Relaxed structures from a DFT study of interstitial Na at the threading mixed (a+c) dislocation in AlN (P63mc)

They can include metastable forms and reference structures, such as a clean host or a free molecule. Learned potentials proposed many of the starting structures, and made any amorphous part.

The defect in the dipole's cell (Al336N336Na, charge -3), relaxed in r2SCAN:
673
Lattice="18.421 -18.8895 1.8583 18.7425 18.8895 -2.6399 0 0 9.9566" pbc="T T T"
N 21.323 8.984 -1.513
N 22.908 11.658 -1.523
Al 27.489 7.246 -1.404
N 16.746 11.72 -1.433
N 19.854 11.694 -1.392
Al 25.941 9.86 -1.26
Al 13.513 9.927 -1.155
N 18.546 14.412 -1.17
N 21.597 14.376 -1.238
N 15.474 14.453 -1.188
Al 26.078 4.571 -1.062
Al 24.442 7.208 -1.08
Al 15.116 7.2 -0.994
Al 22.882 9.874 -0.984
Al 24.469 12.524 -0.997
Al 23.039 4.524 -0.853
Al 18.265 7.215 -0.875
Al 21.373 7.205 -0.905
Al 16.668 9.915 -0.917
Al 19.795 9.896 -0.869
Al 15.188 12.644 -0.864
N 20.427 17.102 -0.918
N 17.362 17.15 -0.872
Al 27.905 1.995 -0.775
Al 16.835 4.519 -0.797
Al 19.959 4.523 -0.773
Al 21.418 12.573 -0.788
Al 24.835 1.853 -0.701
Al 18.319 12.601 -0.744
Al 34.487 1.049 -0.578
Al 18.676 1.827 -0.587
Al 21.762 1.825 -0.623
Al 31.196 1.527 -0.467
Al 17.025 15.334 -0.489
Al 20.107 15.29 -0.517
N 31.945 4.855 -0.332
Al 18.923 18.015 -0.212
Al 9.443 0.453 -0.054
Al 33.358 3.742 -0.083
N 7.087 4.398 -0.004
Al 6.557 0.779 0.079
Al 3.5 0.871 0.097
Al 13.18 -3.673 0.243
N 28.93 4.754 0.286
N 8.819 7.058 0.296
Al 29.028 -3.15 0.403
Al 5.42 3.533 0.406
Al 30.54 3.843 0.444
N 10.38 9.832 0.421
N 10.374 4.251 0.488
N 27.424 7.295 0.475
N 8.728 -4.662 0.649
Al 8.615 3.426 0.614
N 25.891 9.903 0.625
Al 11.768 -6.367 0.717
Al 30.424 -6.226 0.653
N 30.621 -4.284 0.726
Al 7.178 6.19 0.703
N 11.962 7.087 0.652
N 7.179 -7.27 0.806
N 26.044 4.573 0.817
N 24.411 7.222 0.806
N 13.541 9.88 0.761
Al 29.015 6.443 0.887
N 15.135 7.173 0.919
N 22.854 9.895 0.908
N 24.416 12.571 0.891
Al 10.255 -9.014 0.979
Al 10.279 -3.871 1.012
N 32.738 -1.607 1.034
N 13.675 4.403 0.966
N 23.038 4.517 1.039
Al 10.356 6.111 1.044
N 18.273 7.208 1.029
N 21.366 7.206 0.99
Al 27.467 9.031 1.05
N 16.675 9.916 0.992
N 19.787 9.906 1.031
N 15.17 12.645 1.043
N 29.682 -1.325 1.076
N 27.987 1.974 1.111
N 16.853 4.493 1.11
N 19.97 4.511 1.127
N 21.384 12.601 1.109
Al 8.748 -6.412 1.217
N 5.841 -4.574 1.193
Al 32.349 -3.429 1.201
N 24.857 1.838 1.192
Al 11.933 8.954 1.186
N 18.301 12.618 1.16
N 34.548 1.03 1.316
N 12.497 1.614 1.336
N 15.599 1.767 1.313
N 18.691 1.808 1.314
N 21.776 1.812 1.277
Al 27.653 3.78 1.344
Al 25.988 6.354 1.298
N 26.654 -0.819 1.406
N 31.465 1.073 1.449
Al 13.556 6.255 1.42
Al 24.412 8.99 1.381
Al 13.545 11.721 1.377
N 20.052 15.327 1.38
N 16.958 15.361 1.408
N 7.806 -1.968 1.52
N 20.501 -0.896 1.508
N 23.576 -0.888 1.468
Al 12.152 3.443 1.544
Al 22.933 6.311 1.543
Al 15.086 9.007 1.472
N 4.748 -1.834 1.64
N 11.323 -1.324 1.645
N 14.348 -0.985 1.638
N 17.426 -0.908 1.561
Al 24.622 3.64 1.619
Al 16.718 6.314 1.604
Al 19.842 6.316 1.639
Al 18.226 9.016 1.604
Al 21.337 8.993 1.57
Al 22.916 11.656 1.567
N 22.317 -14.394 1.727
N 19.205 -14.33 1.748
N 19.217 -3.602 1.737
N 22.288 -3.61 1.689
N 25.366 -3.593 1.685
Al 34.284 -0.797 1.696
Al 15.318 3.588 1.718
Al 21.551 3.618 1.74
Al 16.696 11.731 1.65
Al 19.835 11.691 1.689
N 18.877 18.059 1.686
Al 7.395 -3.748 1.753
Al 31.255 -0.715 1.809
N 9.415 0.485 1.808
Al 26.503 1.019 1.803
Al 18.45 3.62 1.772
N 33.35 3.736 1.788
Al 21.562 14.361 1.845
Al 15.271 14.48 1.818
N 16.15 -14.251 1.904
N 24.062 -11.756 1.929
N 20.92 -11.688 1.877
N 22.531 -9.029 1.92
N 20.92 -6.315 1.856
N 24.036 -6.332 1.874
N 16.164 -3.62 1.861
Al 23.372 0.927 1.902
Al 29.837 1.935 1.95
Al 18.471 14.4 1.896
Al 18.842 -17.962 1.993
N 17.828 -11.635 1.978
N 25.666 -9.071 2.029
N 19.419 -8.988 1.954
N 27.175 -6.354 1.998
N 17.836 -6.294 1.955
Al 4.414 -3.641 2.017
N 6.566 0.818 1.968
Al 14.123 0.843 2.014
N 3.523 0.899 1.996
Al 17.191 0.907 1.986
Al 20.276 0.915 1.956
Al 33.032 1.913 2.041
N 16.347 -8.952 2.129
N 13.152 -3.745 2.108
Al 22.082 -1.793 2.143
Al 25.172 -1.761 2.103
Al 20.719 -15.296 2.238
N 14.782 -11.544 2.239
N 14.778 -6.323 2.187
N 28.426 -3.524 2.167
Al 19.005 -1.793 2.193
Al 28.199 -1.621 2.16
Al 11.173 0.527 2.19
Al 17.287 17.133 2.193
Al 20.374 17.081 2.154
Al 17.646 -15.242 2.323
Al 23.866 -4.498 2.34
Al 15.941 -1.814 2.282
Al 6.354 -1.017 2.307
N 5.443 3.566 2.314
Al 22.456 -12.625 2.432
Al 17.728 -4.496 2.446
Al 20.783 -4.503 2.352
Al 26.901 -4.523 2.382
Al 12.9 -1.958 2.404
Al 9.493 -1.491 2.353
Al 3.257 -0.921 2.377
N 30.352 3.732 2.376
Al 19.357 -12.58 2.461
Al 20.968 -9.906 2.508
Al 24.082 -9.948 2.544
N 13.267 -8.94 2.45
Al 19.394 -7.198 2.515
Al 22.488 -7.217 2.469
N 30.396 -6.39 2.501
N 8.63 3.432 2.505
Al 16.295 -12.526 2.641
Al 17.889 -9.876 2.619
Al 25.614 -7.237 2.553
N 11.714 -6.322 2.595
N 7.2 6.201 2.612
N 11.714 -11.537 2.66
Al 27.222 -9.987 2.729
Al 16.343 -7.188 2.693
Al 14.716 -4.54 2.657
Al 8.192 1.592 2.668
Al 5.109 1.74 2.682
Al 2.027 1.801 2.695
Al 31.91 4.578 2.746
Al 28.748 -7.216 2.831
Al 30.351 -4.427 2.756
N 10.149 -3.643 2.782
N 28.956 6.377 2.771
N 8.81 8.872 2.788
Al 14.843 -9.822 2.881
N 10.196 -8.964 2.861
N 27.424 8.996 2.932
Al 13.296 -12.403 3.042
Al 13.296 -7.189 3.016
N 10.409 6.106 2.967
N 8.689 -6.344 3.096
Al 11.707 -4.54 3.114
N 32.197 -3.471 3.115
Al 7.084 4.363 3.06
N 11.962 8.937 3.107
N 27.524 3.693 3.226
N 25.927 6.325 3.185
Al 11.782 -9.819 3.267
N 13.586 6.236 3.33
N 24.374 8.975 3.27
N 13.559 11.763 3.266
N 12.139 3.447 3.438
N 22.888 6.293 3.437
Al 8.784 7.058 3.362
N 15.104 9.01 3.382
Al 10.263 -7.231 3.462
N 24.542 3.612 3.51
Al 29.102 4.62 3.451
N 16.715 6.3 3.508
N 19.816 6.302 3.539
N 18.224 9.019 3.507
N 21.318 8.989 3.466
Al 10.33 9.842 3.513
N 22.903 11.661 3.456
N 7.292 -3.656 3.618
N 34.229 -0.774 3.585
N 15.298 3.564 3.625
N 21.495 3.591 3.639
Al 10.411 4.289 3.573
Al 27.49 7.238 3.566
N 19.843 11.702 3.588
N 16.712 11.763 3.56
N 31.233 -0.663 3.702
N 26.381 0.981 3.705
N 29.53 1.313 3.723
N 18.414 3.595 3.675
Al 11.944 7.118 3.713
Al 25.941 9.859 3.72
N 21.59 14.38 3.738
Al 8.844 -4.615 3.77
N 23.298 0.893 3.803
Al 13.499 9.941 3.834
N 18.528 14.428 3.796
N 15.382 14.578 3.763
N 18.875 -17.943 3.895
Al 7.221 -7.248 3.907
N 4.344 -3.592 3.908
N 14.095 0.806 3.909
N 17.151 0.872 3.885
N 20.221 0.883 3.857
N 33.024 2.016 3.927
Al 26.074 4.584 3.913
Al 24.44 7.212 3.898
N 22.017 -1.826 4.045
N 25.093 -1.794 4.014
N 28.126 -1.573 3.995
Al 13.652 4.456 4.028
Al 15.113 7.206 3.985
Al 22.879 9.876 3.994
Al 24.467 12.525 3.981
N 20.739 -15.269 4.141
N 18.95 -1.828 4.092
Al 32.619 -1.732 4.091
N 11.153 0.557 4.065
Al 27.883 2.014 4.133
Al 23.035 4.529 4.124
Al 18.26 7.223 4.102
Al 21.37 7.208 4.073
Al 16.652 9.938 4.06
Al 19.789 9.902 4.109
Al 15.138 12.726 4.117
N 20.42 17.109 4.055
N 17.352 17.193 4.1
N 17.657 -15.222 4.219
N 23.788 -4.532 4.246
N 15.893 -1.855 4.178
N 6.297 -0.959 4.209
Al 16.833 4.521 4.181
Al 19.956 4.527 4.205
Al 18.309 12.616 4.236
Al 21.414 12.575 4.19
N 22.465 -12.605 4.334
Al 5.845 -4.593 4.293
N 26.762 -4.563 4.265
N 17.671 -4.53 4.339
N 20.726 -4.532 4.251
N 12.877 -2.016 4.282
N 9.433 -1.378 4.255
N 3.205 -0.873 4.276
Al 31.401 1.166 4.253
Al 24.827 1.869 4.263
N 19.355 -12.562 4.358
N 20.955 -9.903 4.407
N 19.356 -7.212 4.411
N 22.457 -7.235 4.371
Al 28.242 -3.474 4.446
Al 29.537 -0.504 4.408
Al 34.471 0.972 4.39
Al 12.499 1.685 4.406
Al 15.584 1.801 4.389
Al 18.672 1.828 4.391
Al 21.755 1.829 4.355
N 16.278 -12.52 4.53
N 24.082 -9.952 4.45
N 17.862 -9.875 4.511
N 25.587 -7.263 4.464
N 14.647 -4.579 4.541
N 29.797 -4.587 4.532
Al 23.544 -0.869 4.546
Al 26.556 -0.742 4.523
Al 20.106 15.296 4.458
Al 17.034 15.365 4.478
Al 17.372 -17.039 4.617
N 16.29 -7.21 4.582
Al 7.747 -2.04 4.622
Al 17.41 -0.885 4.641
Al 20.48 -0.879 4.588
N 8.143 1.657 4.559
N 1.989 1.846 4.595
N 5.073 1.788 4.581
N 31.83 4.637 4.633
N 28.7 -7.282 4.725
Al 4.705 -1.863 4.717
Al 11.29 -1.206 4.741
Al 14.333 -0.943 4.716
Al 19.224 -14.374 4.83
Al 22.328 -14.423 4.802
N 14.792 -9.853 4.769
Al 19.201 -3.589 4.82
Al 22.256 -3.594 4.776
Al 25.302 -3.57 4.806
Al 18.931 18.027 4.773
N 13.235 -12.491 4.917
N 13.235 -7.224 4.9
Al 20.91 -6.306 4.934
Al 24.012 -6.313 4.94
Al 16.161 -3.6 4.95
Al 9.441 0.455 4.924
Al 33.376 3.677 4.874
Al 16.167 -14.332 4.981
Al 24.054 -11.763 5
Al 20.927 -11.705 4.955
Al 19.424 -8.995 5.036
Al 22.524 -9.025 4.995
Al 17.837 -6.292 5.041
N 11.619 -4.624 4.981
N 7.087 4.402 4.976
Al 17.845 -11.669 5.062
N 11.736 -9.859 5.148
Al 25.648 -9.054 5.1
Al 27.119 -6.272 5.088
Al 6.552 0.781 5.058
Al 3.492 0.871 5.075
Al 16.36 -8.978 5.223
Al 13.176 -3.675 5.223
Al 14.807 -11.636 5.345
N 10.205 -7.268 5.34
Al 14.795 -6.316 5.284
N 29.024 4.588 5.312
N 8.82 7.07 5.28
Al 30.244 -6.304 5.379
Al 5.418 3.535 5.386
N 27.448 7.241 5.441
N 10.377 9.86 5.426
Al 13.307 -8.981 5.547
N 10.374 4.254 5.468
N 8.726 -4.661 5.63
Al 8.614 3.43 5.593
N 11.963 7.095 5.63
N 25.905 9.882 5.602
Al 11.767 -6.368 5.697
Al 7.18 6.197 5.684
N 13.535 9.91 5.745
Al 11.782 -11.619 5.763
N 7.177 -7.269 5.786
Al 30.59 3.695 5.752
N 26.057 4.561 5.795
N 24.421 7.214 5.786
N 13.675 4.406 5.945
Al 29.034 6.357 5.851
N 15.131 7.181 5.897
N 22.859 9.889 5.886
N 24.425 12.562 5.868
Al 10.257 -9.016 5.963
Al 10.278 -3.871 5.995
N 32.757 -1.437 5.993
N 27.903 1.932 6.021
N 23.038 4.518 6.016
Al 10.358 6.118 6.022
N 18.271 7.211 6.005
N 21.368 7.205 5.968
Al 27.481 8.992 6.021
N 16.672 9.925 5.965
N 19.789 9.904 6.008
N 15.173 12.709 6.025
Al 30.115 -3.716 6.073
N 31.316 1.547 6.137
N 16.852 4.496 6.088
N 19.969 4.512 6.105
N 18.313 12.622 6.139
N 21.392 12.597 6.086
Al 8.748 -6.412 6.196
N 5.838 -4.573 6.171
N 24.837 1.844 6.165
Al 11.933 8.968 6.163
N 29.584 -0.572 6.26
N 34.483 1.111 6.297
N 12.497 1.614 6.314
N 15.598 1.767 6.292
N 18.688 1.808 6.293
N 21.768 1.813 6.254
Al 27.637 3.719 6.333
Al 25.997 6.34 6.282
Al 13.497 11.783 6.3
N 28.348 -3.362 6.445
N 23.56 -0.887 6.446
N 26.58 -0.775 6.401
Al 13.556 6.259 6.398
Al 15.083 9.021 6.447
Al 24.418 8.982 6.359
N 20.1 15.33 6.355
N 17.098 15.389 6.375
N 17.329 -16.996 6.515
N 7.805 -1.966 6.499
N 17.423 -0.91 6.54
N 20.496 -0.898 6.488
Al 12.152 3.445 6.522
Al 22.935 6.31 6.521
Al 21.339 8.991 6.548
Al 22.923 11.65 6.544
Al 32.505 -3.195 6.571
N 4.745 -1.831 6.617
N 11.32 -1.326 6.623
N 14.345 -0.988 6.617
Al 24.618 3.643 6.6
Al 16.717 6.318 6.581
Al 19.842 6.317 6.617
Al 18.225 9.019 6.579
Al 16.694 11.737 6.613
N 22.314 -14.393 6.707
N 19.196 -14.339 6.725
Al 7.394 -3.747 6.73
N 19.216 -3.606 6.718
N 22.292 -3.611 6.677
N 25.388 -3.576 6.706
Al 34.329 -0.711 6.704
Al 15.318 3.589 6.697
Al 21.549 3.619 6.719
Al 19.842 11.685 6.666
N 18.923 18.072 6.667
N 20.918 -6.317 6.835
N 24.037 -6.325 6.847
N 16.162 -3.625 6.841
Al 31.346 -0.487 6.77
N 9.414 0.486 6.787
Al 26.444 1.028 6.834
Al 29.49 1.265 6.84
Al 18.449 3.62 6.75
N 33.357 3.821 6.757
Al 21.59 14.356 6.825
N 16.132 -14.278 6.869
N 20.918 -11.69 6.855
N 24.065 -11.748 6.91
N 19.415 -8.993 6.933
N 22.531 -9.026 6.899
N 17.831 -6.303 6.935
N 6.564 0.82 6.947
Al 20.272 0.915 6.936
Al 23.359 0.928 6.883
Al 18.546 14.397 6.884
Al 15.49 14.52 6.884
Al 18.831 -17.975 6.973
N 17.819 -11.647 6.954
N 25.676 -9.045 7.011
N 27.192 -6.26 6.998
Al 4.412 -3.64 6.994
Al 28.205 -1.606 6.986
Al 14.122 0.842 6.992
N 3.517 0.902 6.973
Al 17.19 0.906 6.965
N 16.334 -8.975 7.11
N 13.151 -3.75 7.088
Al 22.079 -1.794 7.13
Al 25.16 -1.752 7.113
Al 32.964 2.045 7.09
Al 20.403 17.081 7.137
Al 20.714 -15.297 7.216
N 14.757 -11.609 7.223
N 14.774 -6.333 7.167
Al 19.003 -1.795 7.174
Al 11.173 0.527 7.168
Al 17.345 17.152 7.182
Al 17.638 -15.261 7.294
N 30.381 -6.302 7.282
Al 20.789 -4.506 7.334
Al 23.896 -4.497 7.333
Al 15.94 -1.817 7.261
Al 9.491 -1.486 7.331
Al 6.353 -1.015 7.285
N 5.444 3.57 7.292
Al 19.354 -12.585 7.438
Al 22.457 -12.621 7.41
N 13.262 -8.966 7.428
Al 22.494 -7.213 7.448
Al 17.727 -4.502 7.426
Al 27.099 -4.379 7.423
Al 12.898 -1.962 7.383
Al 3.257 -0.919 7.355
Al 20.969 -9.906 7.486
Al 24.091 -9.934 7.521
Al 19.394 -7.201 7.494
Al 25.64 -7.19 7.53
N 8.63 3.435 7.484
N 30.421 3.811 7.529
Al 16.296 -12.551 7.624
N 11.718 -11.595 7.633
Al 17.887 -9.885 7.597
N 11.716 -6.334 7.574
Al 14.715 -4.547 7.636
Al 8.191 1.595 7.647
N 7.208 6.213 7.592
Al 27.225 -9.966 7.72
Al 16.338 -7.202 7.671
Al 5.107 1.743 7.66
Al 2.022 1.807 7.674
N 28.944 6.404 7.723
N 10.207 -8.99 7.841
Al 28.808 -7.129 7.78
N 10.153 -3.652 7.764
Al 31.956 4.695 7.79
Al 14.83 -9.863 7.857
N 10.413 6.112 7.944
N 27.422 8.996 7.905
Al 13.273 -12.526 7.986
Al 13.295 -7.209 7.995
Al 7.086 4.37 8.038
N 8.695 -6.357 8.073
Al 11.709 -4.551 8.093
N 11.978 8.941 8.08
Al 11.788 -9.866 8.247
N 27.513 3.65 8.199
N 25.933 6.317 8.169
N 24.377 8.972 8.247
N 13.591 11.759 8.247
N 13.587 6.236 8.309
Al 8.795 7.077 8.338
Al 10.267 -7.251 8.439
N 32.653 -3.169 8.379
N 12.139 3.448 8.415
Al 29.047 4.655 8.402
N 22.891 6.288 8.415
N 15.116 9.001 8.356
Na 30.782 -4.361 8.488
N 24.543 3.601 8.491
Al 10.411 4.293 8.549
N 16.718 6.297 8.486
N 19.82 6.297 8.517
N 18.235 9.005 8.483
Al 10.377 9.901 8.469
N 7.301 -3.662 8.594
N 34.361 -0.654 8.583
N 31.404 -0.414 8.609
N 15.299 3.564 8.603
N 21.498 3.588 8.618
Al 8.849 -4.625 8.746
N 26.391 0.961 8.733
N 29.393 1.137 8.664
N 18.416 3.593 8.654
Al 11.945 7.122 8.691
N 20.226 0.881 8.836
N 23.304 0.888 8.783
N 18.855 -17.929 8.875
Al 7.23 -7.263 8.882
N 4.364 -3.595 8.884
N 28.247 -1.739 8.86
N 14.097 0.806 8.887
N 17.154 0.872 8.863
N 22.046 -1.826 9.029
N 25.146 -1.794 9.01
N 11.155 0.556 9.042
N 33.005 2.095 8.968
Al 13.652 4.456 9.006
N 20.738 -15.265 9.118
N 18.963 -1.827 9.071
Al 32.757 -1.498 9.119
N 17.657 -15.201 9.188
N 20.76 -4.527 9.231
N 23.883 -4.526 9.23
N 15.899 -1.854 9.156
N 9.438 -1.38 9.232
N 6.306 -0.961 9.186
N 19.362 -12.555 9.334
N 22.471 -12.599 9.312
Al 5.858 -4.6 9.269
N 17.685 -4.525 9.317
N 27.112 -4.457 9.346
N 12.88 -2.015 9.261
N 3.225 -0.872 9.253
Al 29.657 -0.611 9.276
N 20.964 -9.896 9.385
N 24.097 -9.937 9.428
N 19.369 -7.205 9.389
N 22.482 -7.224 9.352
N 25.643 -7.228 9.439
Al 12.5 1.686 9.384
Al 15.586 1.801 9.367
N 16.292 -12.498 9.51
N 17.871 -9.865 9.488
N 14.653 -4.576 9.518
Al 23.586 -0.875 9.527
Al 26.698 -0.828 9.455
N 8.147 1.656 9.537
Al 17.354 -17.008 9.599
N 27.257 -9.978 9.632
N 16.299 -7.201 9.557
Al 7.753 -2.045 9.599
Al 17.418 -0.885 9.618
Al 20.498 -0.882 9.565
N 5.079 1.788 9.558
N 2.001 1.851 9.572
N 14.802 -9.83 9.738
N 28.867 -7.148 9.72
Al 22.313 -3.596 9.745
Al 25.473 -3.577 9.742
Al 4.718 -1.866 9.696
Al 11.294 -1.206 9.72
Al 14.337 -0.943 9.694
Al 19.227 -14.366 9.808
Al 22.33 -14.419 9.78
Al 19.221 -3.588 9.796
N 13.249 -12.432 9.854
Al 20.932 -11.699 9.933
N 13.239 -7.219 9.876
Al 20.926 -6.302 9.912
Al 24.049 -6.305 9.92
Al 16.169 -3.598 9.926
Al 16.184 -14.302 9.974
Al 24.06 -11.753 9.977
Al 17.856 -11.656 10.043
Al 19.433 -8.988 10.014
Al 22.534 -9.018 9.972
Al 17.846 -6.287 10.017
Al 27.213 -6.231 10.042
N 11.623 -4.624 9.96
N 11.739 -9.852 10.125
Al 25.664 -9.032 10.076
Al 16.368 -8.965 10.197
Al 14.816 -11.603 10.311
N 10.207 -7.266 10.317
Al 14.799 -6.312 10.259
Al 13.31 -8.975 10.522
Al 11.781 -11.612 10.736
N 17.354 -16.957 11.493
